* scandium zirconium germanide (Sc₃ZrGe₃) (R3c, rhombohedral): r2SCAN volume 20 A^3/atom
* zinc beryllium oxide (Zn₃BeO₄) (I4̄2m, tetragonal): HSE06 volume 10 A^3/atom